r2SCAN (VASP, relaxed, arrangements: 3) gives the silicon atom hopping along the O-Si⁴⁺-O linkage in model C of the amorphous SiO2 network (around site 33, Si-O-Si bond angles of 126° and 155°) a net energy change on hopping of 0.140 eV.
PET-MAD (a learned potential) predicts that As hopping along Si⁰-Si¹⁺-O at a thick Si(001)/SiO2 interface, model G (entry 26: Si-Si 2.33 Å, Si-O-Si 137°) has a net energy change on hopping of -0.830 eV.
r2SCAN (VASP, on a learned potential's structure) predicts that S jumping along the 135° Si(II)–O–Si(III) linkage (no. 12) in Si(111)/SiO2 interface model A has a net energy change on hopping of 0.210 eV.
HSE gives Ge migration along the Si¹⁺–Si¹⁺–O path at the Si(110)/SiO2 interface under -0.1% strain (model A, entry 61, Si–Si bond length 2.31 Å, Si–O–Si bond angle 150°) a net energy change on hopping of 0.120 eV.
HSE06 (VASP, on a learned potential's structure, mesh: 2) gives silicon diffusion from Si³⁺ to Si⁴⁺ via substitutional Ge on the O site in model A of the Si(001)/SiO2 interface (across-type hop 2, ∠Si–O–Si = 124°) a net energy change on hopping of 1.44 eV.